Simulation summary

crystal, space group, system, method, remark, result
"SiO2(101) (α-cristobalite, 4.9 single silanols/nm²)", -, "band of the bend of OH bonded to Si (mixed with the Si-O stretch of OH bonded to Si; motion of the slab's own bonds; 2 modes per cell) at the reacting site before the step O-H* + SiMe3(OEt) → O-SiMe2(OEt)* + CH4, 1.6 nm² surface cell", DFT (PBEsol), such values missed their lab check in r2SCAN+rVV10, harmonic vibrational frequency (intensity-weighted average) 991 1/cm
(1-102)-oriented α-Al2O3 with a hydroxylated surface (4.1 terminal and 4.1 bridging OH sites/nm²), -, "band of the antisymmetric deformation of CH3 bonded to Si (6 modes per cell) at the reacting site after the step O-H* + SiMe3(NMe2) → O-SiMe3* + HNMe2, 1.2 nm² surface cell", rev-vdW-DF2, such values missed their lab check in r2SCAN+rVV10; the product may have lower forms, harmonic vibrational frequency (intensity-weighted average) 1413 1/cm
hydroxylated (0001)-oriented wurtzite ZnO surface with 5.6 × 10¹⁴ bridging OH/cm², -, "band of the Hf-O stretch of OH bonded to Hf and Zn (one mode per cell) at the reacting site after the step O-H* + HfCl4 → O-HfCl3* + HCl, 1.1 nm² surface cell", r2SCAN+rVV10, such values missed their lab check in r2SCAN+rVV10; the slab has an unscreened polarization field; the product may have lower forms, harmonic frequency ω 643 1/cm; harmonic frequency with H replaced by D 631 1/cm
HfZrO4, Pc, "Mg on Hf's site next to N on O's site, polar orthorhombic phase, Hf and Zr in alternate (001) planes, charge +3, at a 3-fold site of O, C1 symmetry, local vibrational mode: the 2nd highest of 3, an asymmetric O-N-O stretch", HSE06 at r2SCAN's lattice, "its lab check passed, but had no case like this", harmonic frequency ω 1386 1/cm
uncovered (0001) face of ruthenium, -, "band of the antisymmetric deformation of CH3 bonded to three Ru (2 modes per cell) at the reacting site after the step GaMe3 → GaMe2* + Me*, 1.0 nm² surface cell", r2SCAN+rVV10, such values missed their lab check in r2SCAN+rVV10; the product may have lower forms, harmonic vibrational frequency (intensity-weighted average) 1316 1/cm; harmonic frequency with H replaced by D 956 1/cm
diamond (carbon), -, "germanium–carbon complex (Ge_C–C_i), charge +1, C1 but nearly Cs symmetry, local vibrational mode: the 3rd highest of 3 found about its light atoms, mostly of atoms other than the defect's C", HSE06 at r2SCAN's lattice, -, harmonic frequency ω 1490 1/cm
a-HfO2 with an areal F density of 6.7 atoms nm⁻², -, "band of the symmetric Hf-F stretch of F bonded to two Hf (one mode per cell), 1.2 nm² surface cell", DFT (PBEsol), "such values missed their lab check in r2SCAN+rVV10; one small patch, and a learned potential made the glass", harmonic frequency ω 493 1/cm
"InGaZnO4 (amorphous, surface OH: 6.9 nm⁻²)", -, "band of the bend of OH bonded to Ga and In (the higher in wavenumber of 2 such; one mode per cell) at the reacting site before the step O-SiH3* + H2O → O-SiH2(OH)* + H2 (earlier: SiH3(NiPr2) binds at O-H and loses NiPr2 as HNiPr2), 1.2 nm² surface cell", r2SCAN+rVV10, "such values missed their lab check in r2SCAN+rVV10; one small patch, and a learned potential made the glass", harmonic frequency ω 1048 1/cm; harmonic frequency with H replaced by D 775 1/cm
HfSiO4 (hafnium silicate), I41/amd, "aluminum–vacancy complex (Al_Si–V_O), charge +1, Cs symmetry, local vibrational mode: the 2nd highest of 2, mostly of atoms other than the defect's Al, in a phonon gap", RPBE at r2SCAN's lattice, "its lab check passed, but had no case like this", harmonic frequency ω 848 1/cm
zinc-blende indium phosphide, -, "oxygen–tin complex (O_P–Sn_In), charge 0, C3v symmetry, local vibrational mode: the 2nd highest of 2, in a phonon gap", HSE06 at r2SCAN's lattice, "its lab check passed, but had no case like this", "harmonic vibrational frequency (64-site supercell, single k-point) 185 1/cm"
ZB gallium arsenide, -, "vacancy–hydrogen complex (V_As–H_i), charge 0, Cs symmetry, local vibrational mode: the 3rd highest of 3, a bend or wag of H across its bond to Ga", r2SCAN meta-GGA, the cell may be too small, "harmonic frequency ω 494 1/cm; harmonic vibrational frequency (64-site supercell, single k-point) 480 1/cm; harmonic wavenumber with deuterium substituted for the hydrogen atom of the defect 357 1/cm"
"clean, 2×1-reconstructed (001) face of silicon", -, "band of the bend of GeH bonded to three Si (2 modes per cell) at the reacting site after the step SnH4(g) → SnH3* + H* (at neighbouring atoms of two dimers in one row (bare Ge and bare Ge)), 2.4 nm² surface cell", rev-vdW-DF2, the product may have lower forms, harmonic vibrational frequency (intensity-weighted average) 543 1/cm
β-Si3N4(0001) surface terminated with 6.0 OH and 6.0 NH per nm², -, "band of the N-H stretch of hydrogen-bonded NH bonded to two Si (one mode per cell) at the reacting site after the step O-H* + HfCl4 → O-HfCl3* + HCl, 1.5 nm² surface cell", rev-vdW-DF2, such values missed their lab check in r2SCAN+rVV10; the product may have lower forms, harmonic frequency ω 3386 1/cm
bare Mo(110), -, "band of the bend of CH bonded to two C and two Mo (mixed with the skeletal bend at CH bonded to two C and two Mo; the 7th highest in wavenumber of 7 such; 3 modes per cell) at the reacting site after the step RuCp2 → Ru(C5H5)* + C5H5*, 1.1 nm² cell", r2SCAN+rVV10, such values missed their lab check in r2SCAN+rVV10; the product may have lower forms, harmonic vibrational frequency (intensity-weighted average) 758 1/cm; harmonic frequency with H replaced by D 580 1/cm
uncovered (111) face of iridium, -, "band of the bend of IrH bonded to 9 Ir (the higher in wavenumber of 2 such; one mode per cell) at the reacting site after the step H2O → OH* + H* (H2O dissociates at a bond to H), 1.0 nm² surface cell", r2SCAN+rVV10, such values missed their lab check in r2SCAN+rVV10; the product may have lower forms, harmonic frequency ω 550 1/cm; harmonic frequency with H replaced by D 389 1/cm
Si0.5Ge0.5(001)-2×1 (clean), -, "band of the scissor of SiH2 bonded to C and Si (one mode per cell) at the reacting site after the step SiH3CH3(g) → SiH2CH3* + H* (at the two atoms of one dimer (bare Si and bare Si)), 2.5 nm² surface cell", DFT (PBEsol), the product may have lower forms, harmonic frequency ω 885 1/cm
m-zirconia, -, "carbon–yttrium complex (C_O–Y_Zr), charge -1, at a 4-fold site of O, C1 symmetry, local vibrational mode: the only one, an asymmetric Zr-C-Zr stretch", RPBE at r2SCAN's lattice, "its lab check passed, but had no case like this; may lie within the host's longitudinal optical band", harmonic frequency ω 821 1/cm
"bare Ge(100), with buckled dimers (p(2×2))", -, "band of the rock of CH3 bonded to Si (mixed with the antisymmetric Si-C stretch of CH3 bonded to Si; the 2nd highest in wavenumber of 3 such; 2 modes per cell) at the reacting site after the step SiMe3(NMe2) → SiMe3* + NMe2*, 1.3 nm² cell", rev-vdW-DF2, the product may have lower forms, harmonic vibrational frequency (intensity-weighted average) 729 1/cm
AlN(10-10) fully covered with Al–NH2 and N–H groups (one adsorbate per top-layer Al or N), -, "band of the antisymmetric N-H stretch of hydrogen-bonded NH2 bonded to Al (one mode per cell) at the reacting site before the step N-H* + N-Hf(NH2)3* → (N)2Hf(NH2)2* + NH3 (earlier: HfCl4 binds at N-H and loses Cl as HCl, then NH3 replaces the grafted group's Cl with NH2, releasing HCl (three times)), 0.9 nm² surface cell", r2SCAN+rVV10, -, harmonic frequency ω 3526 1/cm; harmonic frequency with H replaced by D 2589 1/cm
2H-tungsten disulfide, -, "chlorine–hydrogen complex (Cl_S–H_i), 2H polytype, at the measured lattice, charge 0, Cs symmetry, local vibrational mode: the 2nd highest of 6, a bend or wag of H across its bonds to W and Cl", RPBE, -, harmonic frequency ω 734 1/cm
rhombohedral LaAlO3, R-3c, "Hf on Al's site next to N on O's site, charge 0, C1 symmetry, further mode above the host's phonon bands: the only one, largest on an O with 1 Al, 1 Hf and 2 La as neighbours", r2SCAN meta-GGA, the structure changed as it relaxed, harmonic frequency ω 832 1/cm
A-type lanthanum oxide, -, "silicon–zirconium complex (Si_La–Zr_La), charge +2, C1 but nearly Cs symmetry, further mode above the host's phonon bands: the only one, largest on an O with 1 Zr, 3 La and 3 O as neighbours", r2SCAN meta-GGA, -, harmonic frequency ω 586 1/cm
zinc-blende GaP, F-43m, "O on P's site next to interstitial H, charge 0, C3v symmetry, local vibrational mode: the 4th highest of 4, in a phonon gap", r2SCAN meta-GGA, "its lab check passed, but had no case like this; the cell may be too small", harmonic frequency ω 288 1/cm; harmonic LVM frequency with the defect's ¹⁶O replaced by ¹⁸O 274 1/cm
wurtzite gallium nitride, P63mc, "arsenic–beryllium complex (As_N–Be_i), charge +2, Cs symmetry, local vibrational mode: the 7th highest of 7, mostly of atoms other than the defect's Be, in a phonon gap", r2SCAN meta-GGA, "its lab check passed, but had no case like this", harmonic frequency ω 363 1/cm